{"compound": "C₄HfSnZr₂", "space_group": "P3m1, #156", "method": "PBEsol", "electron band mass [m_e]": 0.51}
{"compound": "Ac₂INSe", "space_group": "C2/m, #12", "method": "r2SCAN", "electron band mass [m_e]": 0.39}
{"compound": "HgMg₂S₄Zn", "space_group": "P3m1, #156", "method": "PBEsol+D3(BJ)", "electron band mass [m_e]": 0.18}
{"compound": "AlAs₂GaIn₂Sb₂", "space_group": "Pm, #6", "method": "HSE06", "electron band mass [m_e]": 0.05}
{"compound": "Al₃As₂Ga₃P₄", "space_group": "P3m1, #156", "method": "rMS-RPBEl", "electron band mass [m_e]": 0.37}
{"compound": "Cd₂GeS₄", "space_group": "I4̄, #82", "method": "SCAN", "electron band mass [m_e]": 0.23}
{"compound": "BeSSe₄Zn₄", "space_group": "R3m, #160", "method": "r2SCAN", "electron band mass [m_e]": 0.17}
{"compound": "Hf₃N₄Se₂Zr", "space_group": "Cm, #8", "method": "PBEsol", "electron band mass [m_e]": 0.42}
{"compound": "Ge₂LuO₇Sc", "space_group": "C2, #5", "method": "PBEsol", "electron band mass [m_e]": 0.45}
{"compound": "Sc2InAlN4", "space_group": "Pm", "method": "PBEsol", "electron band mass [m_e]": 0.25}
{"compound": "Cd₄MgS₄Te", "space_group": "I4̄m2, #119", "method": "r2SCAN", "electron band mass [m_e]": 0.16}
{"compound": "Hg₃MgSe₄Te₂Zn₂", "space_group": "Cm, #8", "method": "r2SCAN+D3(BJ)", "electron band mass [m_e]": 0.08}
{"compound": "GaAl2As2Sb", "space_group": "I-4m2", "method": "r2SCAN", "electron band mass [m_e]": 0.20}
{"compound": "Cd2Be3STe4", "space_group": "R3m", "method": "r2SCAN", "electron band mass [m_e]": 0.23}
{"compound": "B₆NP₅", "space_group": "P3m1, #156", "method": "HSE06", "electron band mass [m_e]": 0.35}
{"compound": "Cl₂LiTl", "space_group": "Cmcm, #63", "method": "r2SCAN+rVV10+SOC", "electron band mass [m_e]": 0.64}
{"compound": "Cd₅MgS₄Se₂", "space_group": "Pmm2, #25", "method": "r2SCAN", "electron band mass [m_e]": 0.16}
{"compound": "C₂InKO₆", "space_group": "R3̄, #148", "method": "LDA", "remark": "doubtful", "electron band mass [m_e]": 0.96}
{"compound": "Ba3SrZn2P2Sb2", "space_group": "Pm", "method": "HSE06", "electron band mass [m_e]": 0.54}
{"compound": "Al₅As₄Ga₃P₄", "space_group": "R3m, #160", "method": "r2SCAN-L", "electron band mass [m_e]": 0.38}
{"compound": "Mg₂PbSe₄Zn", "space_group": "I4̄2m, #121", "method": "HISS+SOC", "electron band mass [m_e]": 0.88}
{"compound": "BeCd₂MgSeTe₃", "space_group": "Cm, #8", "method": "r2SCAN", "electron band mass [m_e]": 0.16}
{"compound": "CdO₂Sr", "space_group": "Pnma, #62", "method": "r2SCAN", "electron band mass [m_e]": 0.29}
{"compound": "As₂PbS₄", "space_group": "R3̄m, #166", "method": "LDA", "electron band mass [m_e]": 0.20}
{"compound": "AuGeNaSe₂", "space_group": "P2/c, #13", "method": "AM05", "electron band mass [m_e]": 0.37}
{"compound": "Mg₂Pb₂Se₃Te", "space_group": "Cm, #8", "method": "MS0", "electron band mass [m_e]": 0.30}
{"compound": "CsLiMgO2", "space_group": "C2/m", "method": "r2SCAN", "remark": "doubtful", "electron band mass [m_e]": 0.44}
{"compound": "AuBa₂N", "space_group": "R3m, #160", "method": "PBEsol", "remark": "doubtful", "electron band mass [m_e]": 0.23}
{"compound": "Ba4PBiO", "space_group": "I4mm", "method": "TASK", "electron band mass [m_e]": 0.32}
{"compound": "GaAsSiTe", "space_group": "P3m1", "method": "HSE06+D3(BJ)", "electron band mass [m_e]": 0.30}
{"compound": "AgCdNaSiTe₄", "space_group": "I4̄, #82", "method": "PBEsol", "electron band mass [m_e]": 0.12}
{"compound": "GeSi₄Sn", "space_group": "I4̄m2, #119", "method": "HLE16", "electron band mass [m_e]": 0.34}